cubic Mo<sub>3</sub>Si (Pm-3n), P bound to the Si vacancy, P adjacent to 12 Mo
functional: RPBE on rescaled r2SCAN geometries
remark: not checked against measurements
E<sub>b</sub> of interstitial P to the vacancy (no ZPE, E<sub>b</sub> > 0 for attraction): 7.89 eV
E<sub>b</sub>(P–vacancy) for interstitial P (positive = bound, incl. r²SCAN ZPE): 7.92 eV

cubic CoSi<sub>2</sub> (Fm-3m), P bound to the Co vacancy, P adjacent to 8 Si
functional: r2SCAN+rVV10 on rescaled r2SCAN geometries
remark: not checked against measurements
E<sub>b</sub> of interstitial P to the vacancy (no ZPE, E<sub>b</sub> > 0 for attraction): 1.83 eV
E<sub>b</sub>(P–vacancy) for interstitial P (positive = bound, incl. r²SCAN ZPE): 1.84 eV